Computed values

Sr3MgFe2O9 in P-3m1, under biaxial strain of -3% in the (0001) plane / PBEsol+DMFT / largest lasting moment of a d shell in the paramagnet 2.825 μB / largest instantaneous moment of a d shell 3.096 μB
Ca2MnBiO6 in C2/m, [010] axis strained uniaxially by -0.8% / PBEsol+DMFT / largest lasting moment of a d shell in the paramagnet 3.144 μB / largest instantaneous moment of a d shell 3.344 μB
Mn2TiS4 in Cm, under biaxial strain of -1.6% in the (001) plane / PBEsol+DMFT / largest lasting moment of a d shell in the paramagnet 4.308 μB / largest instantaneous moment of a d shell 4.376 μB
Fe2Pd9Bi in I4/mmm, ordered, space group I4/mmm, 67% unlike pairs / PBEsol+DMFT (remark: not the ground state) / largest lasting moment of a d shell in the paramagnet 3.053 μB / largest instantaneous moment of a d shell 3.147 μB
SrNbPO2 in P4/mmm / PBEsol+DMFT / largest lasting moment of a d shell in the paramagnet 0.000 μB / largest instantaneous moment of a d shell 1.490 μB
Mn3P in I-4, +1.6% uniaxial strain along [001], other dimensions held / PBEsol+DMFT / largest lasting moment of a d shell in the paramagnet 0.783 μB / largest instantaneous moment of a d shell 2.192 μB / mass enhancement of the quasiparticles 1.836
Cr5PtPdNi3 in Amm2 / PBEsol+DMFT / largest lasting moment of a d shell in the paramagnet 2.083 μB / largest instantaneous moment of a d shell 2.845 μB
SrMnIrAs2 in F222, [001] axis strained uniaxially by -0.8% / PBEsol+DMFT / largest lasting moment of a d shell in the paramagnet 2.423 μB / largest instantaneous moment of a d shell 2.901 μB
BaMoSe3 in P63/mmc / PBEsol+DMFT / largest lasting moment of a d shell in the paramagnet 1.294 μB / largest instantaneous moment of a d shell 2.115 μB / mass enhancement of the quasiparticles 2.779
Co3Si in Cmcm / PBEsol+DMFT / largest lasting moment of a d shell in the paramagnet 0.866 μB / largest instantaneous moment of a d shell 1.608 μB / mass enhancement of the quasiparticles 2.039
CoAlF6 in R-3, with the lattice vectors of IrAlF6 / PBEsol+DMFT / largest lasting moment of a d shell in the paramagnet 3.823 μB / largest instantaneous moment of a d shell 3.844 μB
L12 TaRh3 / PBEsol+DMFT / largest lasting moment of a d shell in the paramagnet 0.058 μB / largest instantaneous moment of a d shell 1.264 μB / mass enhancement of the quasiparticles 1.131
Zr4MoN4 in I4/m, under biaxial strain of -0.75% in the (001) plane / PBEsol+DMFT / largest lasting moment of a d shell in the paramagnet 0.128 μB / largest instantaneous moment of a d shell 1.726 μB / mass enhancement of the quasiparticles 1.082
MoZrVTe6 in Cm / PBEsol+DMFT / largest lasting moment of a d shell in the paramagnet 0.362 μB / largest instantaneous moment of a d shell 1.943 μB / mass enhancement of the quasiparticles 1.187
Co4IrRhSi2 in P-4m2 / PBEsol+DMFT / largest lasting moment of a d shell in the paramagnet 1.483 μB / largest instantaneous moment of a d shell 1.805 μB / mass enhancement of the quasiparticles 3.953
NbMo2S4 in C2/m / PBEsol+DMFT / largest lasting moment of a d shell in the paramagnet 0.209 μB / largest instantaneous moment of a d shell 1.721 μB / mass enhancement of the quasiparticles 1.159
Mg2TiSiN4 in Pmn21 / PBEsol+DMFT / largest lasting moment of a d shell in the paramagnet 0.060 μB / largest instantaneous moment of a d shell 1.304 μB
RuNi2Pt2Pd in P4/mmm, under biaxial strain of -2% in the (001) plane / PBEsol+DMFT / largest lasting moment of a d shell in the paramagnet 0.347 μB / largest instantaneous moment of a d shell 1.604 μB / mass enhancement of the quasiparticles 1.779
FeCo2NiPd in P-1, P-1 order with 80% unlike pairs / PBEsol+DMFT / largest lasting moment of a d shell in the paramagnet 2.161 μB / largest instantaneous moment of a d shell 2.554 μB
NbPt2Se3Te3 in Cm / PBEsol+DMFT / largest lasting moment of a d shell in the paramagnet 0.235 μB / largest instantaneous moment of a d shell 1.750 μB / mass enhancement of the quasiparticles 1.070
rhombohedral V2O3, uniaxially strained by +3% along [11-20], zero transverse strain / PBEsol+DMFT / largest lasting moment of a d shell in the paramagnet 1.765 μB / largest instantaneous moment of a d shell 2.103 μB / mass enhancement of the quasiparticles 5.798
VSn2TaO8 in Immm / PBEsol+DMFT / largest lasting moment of a d shell in the paramagnet 1.952 μB / largest instantaneous moment of a d shell 2.148 μB
Zr3PdNiCuAl3 in P-6, under biaxial strain of -0.75% in the (11-20) plane / PBEsol+DMFT / largest lasting moment of a d shell in the paramagnet 0.030 μB / largest instantaneous moment of a d shell 0.997 μB / mass enhancement of the quasiparticles 1.017
CaFeIrGe2 in I-4m2, (100) plane strained biaxially by +1.5%, remaining dimensions unchanged / PBEsol+DMFT / largest lasting moment of a d shell in the paramagnet 1.437 μB / largest instantaneous moment of a d shell 2.145 μB / mass enhancement of the quasiparticles 2.472